With GGA-PBEsol, we obtain for NaAg₂ScCl₆ (space group R3̄, No. 148) a static dielectric constant of 10.0.
With GGA-PBEsol, we obtain for Ba₄Tl₃InBi₄ (space group Cm, No. 8) (remark: doubtful) a static dielectric constant of 20.3.
With GGA-PBEsol, we obtain for Li₄BaSb₂ (space group R3̄m, No. 166) (remark: doubtful) a static dielectric constant of 18.8.
Calculations on NaYOsH₆ (space group F4̄3m, No. 216) (at 4 GPa) with r²SCAN yield a static dielectric constant of 10.5.
Calculations on Na₃In₂GaO₆ (space group P3̄1m, No. 162) (+2% [0001] uniaxial strain, lateral dimensions fixed) with r²SCAN yield a static dielectric constant of 12.2.
With GGA-PBEsol, we obtain for Sr₂CdSe₂F₂ (space group P4̄m2, No. 115) (in the Ba₂CdSe₂F₂ lattice) a static dielectric constant of 19.3.
With GGA-PBEsol, we obtain for RbLi2Sb (space group Fm-3m) a static dielectric constant of 20.7.
With GGA-PBEsol, we obtain for Ir₄As₄Se₃S (space group R3, No. 146) a static dielectric constant of 21.1.